Simulation summary

Cu<sub>2</sub>CdTiS<sub>4</sub> (I-42m, #121) | DFT-LDA (remark: doubtful: it includes the strain energy of another functional's geometry) | heat of formation: -0.78 eV atom⁻¹
TaNbCN (P-3m1, #164) | rSCAN | heat of formation: -0.73 eV atom⁻¹
Rb<sub>2</sub>HfCl<sub>2</sub>Br<sub>4</sub> (C2/m, #12) | PET-MAD-S 1.6+D3(BJ) (machine-learned potential) | heat of formation: -2.17 eV atom⁻¹
Ba<sub>2</sub>Ca<sub>2</sub>P<sub>2</sub>O (I4/mmm, #139) | r2SCAN meta-GGA | heat of formation: -1.91 eV atom⁻¹
V<sub>4</sub>PtZn (P4/mmm, #123) | rSCAN (remark: doubtful: it includes the strain energy of another functional's geometry) | heat of formation: -0.18 eV atom⁻¹
In<sub>3</sub>Te (R-3m, #166) | OFR2 (remark: doubtful: it includes the strain energy of another functional's geometry) | heat of formation: -0.15 eV atom⁻¹
SnBi<sub>2</sub>S<sub>2</sub>Te<sub>2</sub> (R3m, #160) | HSE06 hybrid DFT (remark: doubtful: it includes the strain energy of another functional's geometry) | heat of formation: -0.28 eV atom⁻¹
L12 Cu<sub>3</sub>Al | DFT-LDA | heat of formation: -0.20 eV atom⁻¹ [experiment: Cu3Al (phase not stated): formation enthalpy -16.8 kcal/mol (298 K)]